DFT results

[hybrid DFT (HSE06)] Ga₂Ag₂Mg₂Se₅I (space group Cc), well-separated dopants (remark: doubtful: it includes the strain energy of another functional's geometry): energy change ΔE on forming the pair from isolated defects = -0.283 eV
[DFT (r2SCAN)] (001) AgMgF₄ surface (space group P2₁/c), 13.5 Å thick film: average distance from each atom to its closest neighbor = 1.977 angstrom, distance between the top and bottom atomic planes of the slab = 12.62 angstrom, shortest nearest-neighbor distance = 1.885 angstrom